Simulation summary

Ba2CaHfZr2O9 (Amm2) by SevenNet-l3i5 (machine-learned potential) (remark: doubtful: the cell and its end members may not have kept one structure) -> energy of mixing from Ba2CaHf3O9 and Ba2CaZr3O9 in the Amm2 structure -0.729 meV/atom